Computed values

Formula, Space group, Case, Theory, Result, expt.
anti-CdCl2-type Cs2O, -, "+2% biaxial strain in (0001), no Poisson relaxation", HSE06, theoretical band gap 1.78 eV, unstrained Cs2O (R-3m): band gap = 2.0 eV
cadmium mercury zinc sulfide CdHg2ZnS4, "Amm2, #38", "(100) biaxial strain, ε = +3%", PET-OMAD-S+D3(BJ) (machine-learned potential), volume 23.4 Å³/atom, -
PbMg4P2Sb2, "P4/mmm, #123", -, r2SCAN, volume 26.8 Å³/atom, -
Ni7CoSiGe7, "Cm, #8", -, PET-OMat-S (machine-learned potential), bulk modulus 140 GPa, -